With r²SCAN+rVV10, we obtain for the (100) surface of KAuS (Cmcm) an E_surf of 0.33 J/m^2.
Calculations on the (0001) surface of BaAu (P63/mmc) with DFT-PBE yield an E_surf of 0.50 J/m^2.
With r²SCAN+rVV10, we obtain for the (001) surface of ThCr2Si2-type BaZn2As2 an E_surf of 0.69 J/m^2.
With DFT-r2SCAN, we obtain for the (0001) surface of W9NiC8 (P-6m2) (spin-restricted) an E_surf of 2.60 J/m^2.
Calculations on the (100) surface of LuN (Fm-3m) with DFT-r2SCAN yield an E_surf of 1.32 J/m^2.
Calculations on the (100) surface of Lu2MgOs (Fm-3m) (alternative termination) with r²SCAN+rVV10 yield an E_surf of 1.61 J/m^2.
With DFT-PBE, we obtain for the (011) surface of KHg2-type SrAl2 an E_surf of 0.60 J/m^2.
With r²SCAN+rVV10, we obtain for the (0001) surface of Cs2CeB6O12 (R-3) an E_surf of 0.24 J/m^2.
With DFT-r2SCAN, we obtain for the (0001) surface of Ca2Ni4Al9Si5 (P-3m1) (spin-restricted) an E_surf of 1.08 J/m^2.
Calculations on the (010) surface of AcPaO4 (Cmc21) with r²SCAN+rVV10 yield an E_surf of 1.22 J/m^2.
With DFT-PBE, we obtain for the (130) surface of Th3CN2 (Immm) an E_surf of 1.00 J/m^2.
Calculations on the (001) surface of BaCa2Mg3Si3 (P4/nmm) with DFT-PBE yield an E_surf of 0.21 J/m^2.